| Compound | Space group | Theory | Result |
|---|---|---|---|
| W3MoSe6S2 | P3m1, trigonal | r²SCAN+rVV10 and r²SCAN | largest longitudinal e 0.04 C/m²; largest longitudinal d 0.3 pC/N; largest shear d 0.5 pC/N; size of hydrostatic d 0.0 pC/N; largest longitudinal g 2.0 mV m/N; largest thickness coupling k2 0.0 % |
| AgGaSiSe4 | I-4, tetragonal | r²SCAN+rVV10 and r²SCAN | largest longitudinal e 0.16 C/m²; largest longitudinal d 2.8 pC/N; largest shear d 6.0 pC/N; size of hydrostatic d 0.0 pC/N; largest longitudinal g 33.2 mV m/N; largest thickness coupling k2 0.4 % |
| Ag3Sn2Si3P6 | I-43m, cubic | DFT-r2SCAN | largest longitudinal e 0.07 C/m²; largest longitudinal d 0.7 pC/N; largest shear d 1.2 pC/N; size of hydrostatic d 0.0 pC/N; largest longitudinal g 3.2 mV m/N; largest thickness coupling k2 0.0 % |
| Sr3P4 | Fdd2 | r²SCAN+rVV10 and r²SCAN | largest longitudinal e 0.21 C/m²; largest longitudinal d 2.2 pC/N; largest shear d 2.3 pC/N; size of hydrostatic d 2.4 pC/N; largest longitudinal g 20.3 mV m/N; largest thickness coupling k2 0.4 % |
| WTeSe | P-6m2, hexagonal | r²SCAN+rVV10 and r²SCAN | largest longitudinal e 0.05 C/m²; largest longitudinal d 0.3 pC/N; largest shear d 0.7 pC/N; size of hydrostatic d 0.0 pC/N; largest longitudinal g 2.3 mV m/N; largest thickness coupling k2 0.0 % |
| Hf2Pt2GaSb | I-42d, tetragonal | DFT-r2SCAN | largest longitudinal e 0.26 C/m²; largest longitudinal d 1.6 pC/N; largest shear d 3.0 pC/N; size of hydrostatic d 0.0 pC/N; largest longitudinal g 9.5 mV m/N; largest thickness coupling k2 0.2 % |
| In2Te2S | Imm2, orthorhombic | r²SCAN+rVV10 and r²SCAN | largest longitudinal e 0.39 C/m²; largest longitudinal d 11.3 pC/N; largest shear d 25.5 pC/N; size of hydrostatic d 4.4 pC/N; largest longitudinal g 116 mV m/N; largest thickness coupling k2 2.7 % |
| ordered Cd0.875Zn0.125Te | F-43m, cubic | r²SCAN+rVV10 and r²SCAN | largest longitudinal e 0.09 C/m²; largest longitudinal d 2.1 pC/N; largest shear d 3.6 pC/N; size of hydrostatic d 0.0 pC/N; largest longitudinal g 22.6 mV m/N; largest thickness coupling k2 0.1 % |
| In2SiTe | I-42d, tetragonal | r²SCAN+rVV10 and r²SCAN | largest longitudinal e 0.19 C/m²; largest longitudinal d 3.3 pC/N; largest shear d 6.0 pC/N; size of hydrostatic d 0.0 pC/N; largest longitudinal g 24.3 mV m/N; largest thickness coupling k2 0.3 % |
| K3VO4 | I-42m | DFT-r2SCAN | largest longitudinal e 0.49 C/m²; largest longitudinal d 25.5 pC/N; largest shear d 60.8 pC/N; size of hydrostatic d 0.0 pC/N; largest longitudinal g 356 mV m/N; largest thickness coupling k2 8.3 % |
| Lu3Y13O24 | P1, triclinic | DFT-r2SCAN | largest longitudinal e 0.03 C/m²; largest longitudinal d 0.2 pC/N; largest shear d 0.3 pC/N; size of hydrostatic d 0.1 pC/N; largest longitudinal g 1.4 mV m/N; largest thickness coupling k2 0.0 % |
| Zn2Sn2AsP3 | C2, monoclinic | DFT-r2SCAN | largest longitudinal e 0.07 C/m²; largest longitudinal d 0.6 pC/N; largest shear d 1.0 pC/N; size of hydrostatic d 0.4 pC/N; largest longitudinal g 4.9 mV m/N; largest thickness coupling k2 0.0 % |
| ordered inverse spinel magnesium indium oxide | P4_122, tetragonal | DFT-r2SCAN | largest longitudinal e 0.00 C/m²; largest longitudinal d 0.0 pC/N; largest shear d 0.1 pC/N; size of hydrostatic d 0.0 pC/N; largest longitudinal g 0.0 mV m/N; largest thickness coupling k2 0.0 % |
| GaAl3N4 | Cm | DFT-r2SCAN | largest longitudinal e 1.24 C/m²; largest longitudinal d 4.1 pC/N; largest shear d 5.2 pC/N; size of hydrostatic d 0.5 pC/N; largest longitudinal g 45.0 mV m/N; largest thickness coupling k2 4.5 % |
| Ni2(O3)(SO4) | Pmn2_1, orthorhombic | r²SCAN+U and HSE06 | largest longitudinal e 0.76 C/m²; largest longitudinal d 17.1 pC/N; largest shear d 40.7 pC/N; size of hydrostatic d 2.0 pC/N; largest longitudinal g 190 mV m/N; largest thickness coupling k2 5.3 % |
| HgCdS2 | Pna21 | r²SCAN+rVV10 and r²SCAN | largest longitudinal e 0.61 C/m²; largest longitudinal d 14.4 pC/N; largest shear d 25.1 pC/N; size of hydrostatic d 1.0 pC/N; largest longitudinal g 105 mV m/N; largest thickness coupling k2 3.2 % |
| Y2Ag2SeS3 | Cm | DFT-r2SCAN | largest longitudinal e 0.18 C/m²; largest longitudinal d 1.8 pC/N; largest shear d 7.1 pC/N; size of hydrostatic d 0.5 pC/N; largest longitudinal g 11.8 mV m/N; largest thickness coupling k2 0.2 % |
| Cu2InAlS4 | I-42m | DFT-r2SCAN | largest longitudinal e 0.25 C/m²; largest longitudinal d 2.9 pC/N; largest shear d 6.2 pC/N; size of hydrostatic d 0.0 pC/N; largest longitudinal g 34.1 mV m/N; largest thickness coupling k2 0.5 % |
| Cu3VTe3S | R3m, rhombohedral | DFT-r2SCAN | largest longitudinal e 0.21 C/m²; largest longitudinal d 4.6 pC/N; largest shear d 6.6 pC/N; size of hydrostatic d 1.5 pC/N; largest longitudinal g 53.3 mV m/N; largest thickness coupling k2 0.9 % |
| Ga2SnO4 | Ama2 | DFT-r2SCAN | largest longitudinal e 1.13 C/m²; size of hydrostatic d 9.3 pC/N; largest longitudinal g 366 mV m/N; largest thickness coupling k2 15.1 % |
| K2Ca2(CO3)3 | R3 | DFT-r2SCAN | largest longitudinal e 0.45 C/m²; largest longitudinal d 15.6 pC/N; largest shear d 31.3 pC/N; size of hydrostatic d 0.6 pC/N; largest longitudinal g 184 mV m/N; largest thickness coupling k2 3.9 % |
| Hf3Pd4Bi4 | I-42m, tetragonal | DFT-r2SCAN | largest longitudinal e 0.11 C/m²; largest longitudinal d 1.2 pC/N; largest shear d 2.3 pC/N; size of hydrostatic d 0.0 pC/N; largest longitudinal g 5.6 mV m/N; largest thickness coupling k2 0.0 % |
| BaInGaF6 | P3m1, trigonal | DFT-r2SCAN | largest longitudinal e 1.55 C/m²; largest longitudinal d 27.6 pC/N; largest shear d 46.5 pC/N; size of hydrostatic d 29.1 pC/N; largest longitudinal g 128 mV m/N; largest thickness coupling k2 20.4 % |
| SrMg2WN4 | Pmn2_1, orthorhombic | DFT-r2SCAN | largest longitudinal e 0.78 C/m²; largest longitudinal d 7.4 pC/N; largest shear d 16.4 pC/N; size of hydrostatic d 1.7 pC/N; largest longitudinal g 74.7 mV m/N; largest thickness coupling k2 3.7 % |